Simulation summary

Formula & Symmetry & Case & Theory & Remark & Result \\
\hline
Ir4 Sc3 Ti1 & P4/mmm & - & HISS & - & mean density of states in a window of roughly ±0.2 eV centred on EF 0.262 states/eV per atom \\
AuBiOS & Cmme & neutral Bi-on-S antisite, 32-atom cell & WC & - & mean density of states in a window of roughly ±0.4 eV centred on EF 0.159 states/eV per atom \\
Ge2 Ta1 & P6_222 & - & DFT-r2SCAN & - & ΔHf -0.20 eV atom⁻¹ \\
C6 Hf1 Mo2 Ta4 Zr1 & Pm & - & DFT-PBEsol & - & mean density of states in a window of roughly ±0.4 eV centred on EF 0.324 states/eV per atom; energy relative to the composition-weighted average of HfTa2MoC3 and ZrTa2MoC3 in their R3m forms 0.457 meV atom⁻¹ \\
Al1 N1 & P4_2/mnm & (110)-oriented surface, slab thickness = 13.1 Å & AM05 & doubtful: it includes the strain energy of another functional's geometry & surface energy per unit area 2.68 J/m2 \\
Pt3 Se8 Sn1 & P-3m1 & niobium replacing platinum (site 1 of 2), substitution level 1/9 & optB88-vdW & doubtful: it includes the strain energy of another functional's geometry & substitutional energy -0.42 eV \\
Al2GeS & I-42d & - & DFT-PBEsol & - & mean atomic volume 21.9 Å³ per atom \\
RhAg8 & I4/mmm & - & DFT-r2SCAN & - & mean density of states in a window of roughly ±0.4 eV centred on EF 0.414 states/eV per atom \\